HSE06 hybrid DFT run on In6Al2Sb3P3As2 in Cm, No. 8 finished: calculated band gap = 0.36 eV
HSE06 hybrid DFT run on Au3Cu, (0001) film, about 12 Å thick ({0001} on the underlying hexagonal axes), with Ag for the outermost Au finished: calculated band gap = 0.00 eV
r2SCAN meta-GGA run on HfZr2TiS6O2 in C2, No. 5 finished: calculated band gap = 0.97 eV
r2SCAN meta-GGA run on Zr3Co2Ag in P4/mmm finished: calculated band gap = 0.00 eV
r2SCAN+rVV10 run on Ti2Ag5 in I4/mmm finished: calculated band gap = 0.00 eV
DFT (PBEsol) run on Ag2PdF4, (010) slab, about 9 Å thick (on the ordered crystal's own axes) finished: calculated band gap = 1.14 eV
r2SCAN meta-GGA run on Pd4Ag3, (101) slab, about 8 Å thick ({771} on the underlying cubic axes), with Zn for the outermost Ag finished: calculated band gap = 0.00 eV
HSE06 hybrid DFT run on Ba2H3I in P-3m1, (11-20) surface, 6.7 Å film finished: calculated band gap = 3.44 eV